DFT results

Q: What does GFN1-xTB (tight binding) give for 2H graphite (carbon) (applied [11-20]–[0001] shear of +3.6%)?
A: The strain-induced change in total energy is 0.037 meV/atom and the stress in shear is 0.045 GPa.

Task: estimate the DFT (PBEsol) result for NbV2ZrN4 (#123) (remark: not the ground state).
Answer: formation energy from the elements -1.26 eV per atom